Simulation summary

r²SCAN molecular dynamics predicts that one impact of a neutral 15 eV Ar atom on unterminated amorphous InGaZnO4 (normal incidence (θ = 0°), target point 0.1 Å from the highest In atom, passing 1.69 Å from O at top level and 0.10 Å from In 1.2 Å beneath the top, slab held at 0 K, depth below the uppermost host atom (negative values above it)) (remark: one trajectory, not a mean; a learned potential made the glass) has a projectile depth at 54.1 fs of -0.94 angstrom, a projectile depth at 66.8 fs of -1.46 angstrom and a projectile depth at 79.3 fs of -1.98 angstrom.

ωB97X-D3(BJ) predicts that an intermediate of the gas-phase ligand exchange PtH(CH3)(cod) + SiH4 → PtH2(cod) + SiH3CH3 (singlet, whose only reacting bonds are the old Pt-C and the new Pt-H; cod: 1,5-cyclooctadiene) has a Si–C distance (bond formed in the reaction) of 3.06 angstrom and a Mayer bond order for the silicon–carbon bond established in the course of the reaction of 0.04.

LAK ΔSCF on r²SCAN geometries predicts that an added O atom (bonded to 2 Zr at 2.04 to 2.06 Å and 1 W at 2.07 Å; 1.9 Å into the orthorhombic Hf0.5Zr0.5O2 from the electrode's outer plane that the polarization points towards) at interstitial O (1.9 Å into the orthorhombic Hf0.5Zr0.5O2 from the electrode's outer plane that the polarization points towards) in a stack of W(001)/o-Hf0.5Zr0.5O2/W(001) heterostructure with excess O at an areal density of 6.0 nm⁻² (remark: atoms' shifts narrowly missed their lab check; one small model of the interface; the stack has a lower, rebuilt form; includes a wider rearrangement of the stack; the shift's zero is unsure by a few tenths of an eV) has an O 1s XPS shift relative to the mean line of pristine orthorhombic-phase Hf0.5Zr0.5O2, 3 to 5.5 Å from the metal of -0.60 eV.

HSE06-D3//r²SCAN+rVV10 gives HfCp(NMe2)3 adsorbed on bare β-Si3N4(0001) (coverage 0.67 per nm², intact) (remark: not checked against measurements; partly dissociated, with a bond stretched by over 18%; the surface is metastable, as it has a lower form; at best metastable, as a reacted form is lower in r2SCAN+rVV10) a ΔE_ads (negative means binding) of -6.39 eV.

r²SCAN+rVV10 gives the etch step (*Si)(*SiH)SiF2 + F2(g) → (*Si)SiF3 + *SiHF (F2 breaking the Si-Si chain bond; once the site has reacted with 1 HF) on Si(110), with one H on each top Si atom (1.25 nm² cell) (remark: this method missed its lab check on barriers; a lower path may exist; for an etchant aimed at that atom, though a free one may go elsewhere; no saddle was found) a barrier height above the first point on the reaction path of 0.00 eV.

r²SCAN-D4//ωB97X-D3(BJ) gives the reactant complex of the gas-phase insertion InCl3 + SiHCl → In(SiHCl2)Cl2 (singlet) (remark: not checked against measurements) an enthalpy minus the summed enthalpies of the isolated reactants, all at 298 K of -106.6 kJ mol⁻¹.

r²SCAN+rVV10 gives one B atom on free-standing monolayer h-BN with a four-atom hole (one B and its three neighbours) (remark: r2SCAN+rVV10 missed the one such barrier measured; bonds of the sheet break open; changing places with one of the sheet's atoms may be far easier) an ETS for permeation (relative to the free atom) of -3.69 eV and an ETS for crossing the sheet vs an adatom on the pristine sheet of -3.06 eV.

r²SCAN+rVV10//rev-vdW-DF2 predicts that CH2CHCH(CH2)O/Rh(100) (remark: the same calculation in rev-vdW-DF2 missed its lab check) has a reaction energy to form it from the gases CH4, H2O and H2 of 3.23 eV.

LC-ωPBE-D3(BJ)/SMD//B3LYP-D4 gives aqueous Si-N bond scission in SiF3-NHSiF3 (a cluster representing silicon nitride) by HF in the presence of H3O⁺ (3 additional explicit water molecules, 1 M preassociated etchant, associative pathway) (remark: this method missed its lab check) a Gibbs free energy of the reactant complex relative to the separated reactants at 25 °C of 33.3 kJ mol⁻¹, a G_rel of the 1st intermediate (adduct, T = 25 °C, referenced to separated reactants) of 13.2 kJ mol⁻¹, a relative free energy of the second transition structure (H transfer) at 25 °C, with the sum of the isolated reactants set to zero of 25.4 kJ mol⁻¹, a ΔG(IM2) relative to isolated reactants (adduct, T = 25 °C) of 0.4 kJ mol⁻¹ and a Gibbs free energy of TS3 (Si-N bond cleavage) relative to the separated reactants at 25 °C of 14.1 kJ mol⁻¹.

optB88-vdW//rev-vdW-DF2 gives the reaction AlI3* → AlI2* + I* on Al-terminated θ-CuAl2(001) precovered with 2.2 acac per nm² (1.83 nm² cell, acac: acetylacetonate) (remark: the same calculation in rev-vdW-DF2 missed its lab check on clean surfaces' barriers; the layer has a lower arrangement that the search missed; the surface itself rearranges; the layer rearranges into a higher form than its reference, and a lower one may exist; the clean surface's cell may differ in width; the clean surface's value is doubtful) a change in apparent activation energy relative to the clean surface, both measured from the gas phase of 0.81 eV.

r²SCAN+rVV10 gives H-terminated 4H-SiC(000-1) (one H per top C) with 9.2 H per nm² replaced by Cl (0.98 nm² surface cell) (remark: a rebuilt layer, which a real surface needn't reach; on the hexagonally stacked one of this polytype's two terraces) a mean QTAIM (Bader) atomic charge in the starting surface, surface Si subsequently bonded to 1 added Cl of 2.91 e, a post-modification mean Bader charge of surface Si bound to 1 added Cl of 2.91 e, a mean Si–C back-bond length before modification, for back bonds that stay intact, surface Si bonded to 1 of the added Cl of 1.873 angstrom and a final mean length of surviving Si–C back bonds at surface Si coordinated by 1 added Cl of 1.883 angstrom.

LAK on r²SCAN geometries gives an O atom (bonded to 3 Ga; to 2 Ga and 1 Zn without the defect; 1.54 Å from the defect) at an O vacancy (charge +2; the missing O was bonded to 2 Ga and 1 Zn; nearest metals Ga at 1.7 Å, Ga at 2.0 Å, Zn at 2.3 Å, Ga at 2.6 Å and Ga at 2.7 Å) in a-Ga-Zn-O (cation ratio Ga:Zn = 1:1) (remark: such values missed their lab check; a learned potential made the glass) a ¹⁷O quadrupolar coupling constant C_Q of 5.01 MHz.

rev-vdW-DF2 predicts that the elementary step CH3CH2I* → C2H5* + I* on Mo(110) precovered with 2.3 cyclopentadienyl groups per nm² (surface cell area 1.75 nm²) has a C-I bond length in the transition state (breaking bond) of 2.68 angstrom, a TS imaginary mode frequency with a frozen slab (absolute value) of 85 1/cm, a transition-state net Bader charge of the adsorbate of -0.40 e and a zero-point energy correction to the forward activation energy of -0.04 eV.

ωB97M-V/SMD//B3LYP-D4 gives the intermediate in the aqueous cleavage of the Si-Si bond of Si(OH)-Si at a corner of a ten-atom cage cut from silicon and capped with H, as on a (111) face (a cluster model of silicon) by OH⁻ (3 further explicit waters, etchant at 1 mol/L, associative path; at this point: adduct) a Si-Si Wiberg bond order (bond to the leaving group) of 0.43, an intrinsic atomic orbital partial charge on the central silicon atom of 0.92 e and an IAO charge on the leaving Si of -0.18 e.

r2SCAN gives a Zn atom (bonded to 4 O at 1.95 to 2.04 Å) in amorphous In-Zn oxide (In:Zn = 1:3) (defect-free, quenched sample 5) (remark: such values missed their lab check; a learned potential made the glass) a QCC C_Q for Zn-67 of 17.2 MHz and a quadrupolar asymmetry of 0.37.

r2SCAN predicts that interstitial I in TiSi2 [Cmcm] (I takes a site of Si and pushes that atom out, under 1 bar of I2, if no compound forms) (remark: not checked against measurements; the lowest interstitial has a host atom off its site, which may take a high barrier to reach; the small cell strains the interstitial, raising its energy) has a log10 of the equilibrium concentration of dissolved I in atoms per host atom at 100 °C of -123.4, a log10 of the equilibrium concentration of dissolved I in atoms per host atom at 400 °C of -70.7 and a log10 of the equilibrium concentration of dissolved I in atoms per host atom at 800 °C of -46.2.

HSE06 gives interstitial H near the interface of HfO2 on Ge(001) (3.8 Å into the amorphous HfO2 from interface 1, the upper (001) face of Ge against HfO2, bonded to 1 O at charge +1, bonded to 3 Hf at charge -1) (remark: one site in one model; its depth differs with its charge) a net spin magnetic moment in charge state +1 of 0.00 Bohr magnetons, a shortest bond length of the H atom, to O, charge state +1 of 0.964 angstrom and an intrinsic atomic orbital charge, H atom, q = +1 of 0.38 e.

PBE0-D3(BJ)/SMD//B3LYP-D4 gives the Si-O bond-breaking step in the wet etch of Si(OSiH3)(CH3)2-OSiH3 (low-k organosilicate glass cluster model) by aqueous HF with HCl (3 more explicit waters, c(etchant) = 1 mol/L, etchant preassembled, direct reaction with no adduct, alternative to the lowest route found) (remark: this method missed its lab check) a Gibbs energy of activation at 25 °C taken as the largest increase from the reactants or any preceding minimum of 84.3 kJ mol⁻¹.

ωB97X-D3(BJ) predicts that the gas-phase protolysis Sc(acac)3 + CH3OH → Sc(CH3O)(acac)2 + Hacac (Hacac: acetylacetone (enol), acac: acetylacetonate) has a ΔrS(298 K, 1 bar) of 35.7 J/(mol K) and a change in zero-point energy on reaction of 0.8 kJ mol⁻¹.

PBEsol predicts that a lone Bi ad-atom on Ag(100) (remark: the same calculation in r2SCAN+rVV10 missed its lab check on metal adatoms) has an adsorption energy relative to the free atom (negative = bound) of -3.210 eV.

ωB97X-D3(BJ) predicts that the gas-phase reaction RuCl4 + N2H4 → Ru(NH2NH)Cl3 + HCl has a Ru-N distance (new bond, first product) of 1.93 angstrom, a MBO of the newly formed Ru–N bond in product 1 of 1.57, a Hirshfeld atomic charge of ruthenium in product 1 of 0.50 e, a new H–Cl bond length in the second product of 1.28 angstrom and a BO_Mayer(H–Cl) of the new bond in product 2 of 0.99.

r²SCAN-D4//rev-vdW-DF2 gives solid Dy(C10H10F7O2)3(bipy) (C10H10F7O2 has SMILES CC(C)(C)C(=O)C=C([O-])C(F)(F)C(F)(F)C(F)(F)F) (molecular crystal, space group P21/c, 4 formula units per primitive cell) (remark: the same calculation in rev-vdW-DF2 missed its lab check on differences between like compounds) a ΔE_sub (static, no vibrations) of 177.2 kJ mol⁻¹, a latent heat of sublimation at 298 K, estimated by subtracting 2RT from the static energy of 172.2 kJ mol⁻¹ and a D4 dispersion contribution to the static sublimation energy of 118.2 kJ mol⁻¹.

one-shot HSE06 on r²SCAN+rVV10 orbitals and geometries gives a free-standing (001) film of 2 cation layers cut from polar orthorhombic (Pca21) ZrO2 (polar axis c, 1×2 cell, with 1 × (O²⁻ added on the positive face and O²⁻ taken off on the negative face) per 53 Å² cell, faces named by its polarization as cut) (remark: not checked against measurements; the film left that phase as it relaxed, and what it became depends on the search; the k-mesh can miss a band edge) an IE of the P⁻ face of 8.95 eV, a χ (P⁺ surface) of 3.53 eV and an electron affinity E_vac − EC on the side with negative bound polarization charge of 3.53 eV.

harmonic transition-state theory on RPBE//rev-vdW-DF2 predicts that the elementary step CH3C(O)2CHC(CH3)O* + O* → CH3C(O)2CHC(CH2)O* + OH* on Ir(100) has a base-10 logarithm of the per-site forward rate constant in s⁻¹ at 200 °C and unit coverages of 6.6, a base-10 logarithm of the per-site forward rate constant in s⁻¹ at 300 °C and unit coverages of 7.7, a base-10 logarithm of the per-site forward rate constant in s⁻¹ at 400 °C and unit coverages of 8.6 and a log10 of the reverse rate constant in s⁻¹ at 300 °C, per site at unit coverages of 2.1.

HSE06-D3(BJ)//r²SCAN+rVV10 gives the reaction F* + H* → HF(g) (recombinative desorption) at facing atoms of two dimer rows (Ge-F and Sn-H) on otherwise H-covered Ge(001)-2×1 (2.56 nm² cell) (remark: not checked against measurements; a state with two lone dangling bonds may have a lower, spin-polarized form) an overall reaction energy, products separated of 1.64 eV, a reaction energy ΔE before by-product desorption, products adsorbed of 1.31 eV and an E_des of the gaseous product of 0.33 eV.

r2SCAN predicts that the 20 O atoms (those within 4 Å of the defect) at an O vacancy with one H 3.7 Å away (charge -1; as H on metal; the missing O was bonded to 1 In and 2 Ga; the metals nearest to the vacant site are In at 1.5 Å, In at 2.0 Å, In at 2.4 Å, In at 3.3 Å and Ga at 3.3 Å) in amorphous In-Ga oxide (In:Ga = 1:1) (remark: not checked against measurements; a learned potential made the glass; it may ionize in a larger cell; metals trap two of the electrons, and in HSE06 such forms are almost never as stable as charge +1; without the cell's charged background, about 0.2 eV higher per unit of positive charge) has an average initial-state O 1s BE shift vs. the same atoms in the defect-free cell of -0.07 eV.

r²SCAN+rVV10 gives the band of the antisymmetric C-H stretch of CH3 bonded to N (the lower in wavenumber of 2 such; 6 modes per cell) at the reacting site after the step Ge-O-H* + Hf(NMe2)4 → Ge-O-Hf(NMe2)3* + HNMe2 (earlier: GeCl4 binds at O-H and loses Cl as HCl, then H2O replaces the grafted group's Cl with OH, releasing HCl (three times)) on Q³ α-cristobalite SiO2(101) surface (4.9 SiOH nm⁻²) (cell area 1.6 nm²) (remark: such values missed their lab check in r2SCAN+rVV10; the product may have lower forms) a harmonic vibrational frequency (intensity-weighted average) of 2975 1/cm, an anharmonic wavenumber estimated from a Morse potential of 2845 1/cm and a ν̃_harm with H replaced by ²H of 2203 1/cm.

r²SCAN+rVV10 gives SiH(NMe2)3 adsorbed on bare GaAs(110) (non-dissociative adsorption, θ = 0.74 nm⁻²) a shortest adsorbate–surface N–Ga distance of 2.14 angstrom, a largest Si-N bond length change upon adsorption of 0.129 angstrom and a largest C-N bond length change upon adsorption of 0.041 angstrom.

harmonic transition-state theory on RPBE//rev-vdW-DF2 gives the reaction CH2CCHCCH* → CH2CCHCC* + H* on Al/Cu-terminated η2-CuAl(001) (axes b < c < a) a lg(k_fwd/s⁻¹) at 200 °C of 3.5, a lg(k_fwd/s⁻¹) at 300 °C of 5.3, a lg(k_fwd/s⁻¹) at 400 °C of 6.5, a log10 of the reverse rate constant in s⁻¹ at 300 °C, per site at unit coverages of 5.1 and a log10 of the reactive uptake coefficient per gas-surface collision at T = 300 °C of 0.0.

HSE06 on r²SCAN geometries gives a Ga atom (neighbours O at 1.86, 1.86 and 1.92 Å; nearest metal Zn at 2.69 Å; 3.05 Å from the defect) with the most spin in its sphere at an O vacancy holding one H (charge 0; as H on metal; the missing O was bonded to 3 Ga; nearest metals Ga at 2.2 Å, Ga at 2.3 Å, Ga at 2.4 Å, Ga at 2.7 Å and Zn at 3.0 Å) in a-Ga-Zn-O (cation ratio Ga:Zn = 2:1) (remark: a learned potential made the glass; this form is never the stable one in HSE06) a Ns↑ − Ns↓ in the atom's PAW sphere of 0.158 electrons, a np↑ − np↓ within the atomic PAW sphere of 0.119 electrons and an atomic d spin population ρd within the PAW radius of 0.005 electrons.

HSE06 on r²SCAN geometries gives zinc-doped InAlP2 (P-4m2) with [Zn_In] = 1.4×10²¹ cm⁻³ (12.5% of that sublattice) (neutral dopants arranged periodically in an ordered alloy, fixed undoped r2SCAN cell, without spin-orbit interaction) (remark: not checked against measurements) an rms hole–impurity matrix element times supercell volume at momentum transfer 0.78 Å⁻¹, 0.21 eV from the band edge of 42 eV Å³.

PBEsol on r²SCAN geometries gives dissolved Os in titanium trialuminide [I4/mmm, #139] (element-rich limits at μi = μi(pure element) or where a vacancy formation energy reaches zero, other compounds neglected) (remark: the same calculation in r2SCAN missed its lab check; this route is in doubt) a Ti-rich equilibrium activation enthalpy of diffusion via V_Al, with its most stable site as the zero of energy of 2.91 eV and a Q (V_Al mechanism, equilibrium, Al-rich, from the most stable site) of 4.99 eV.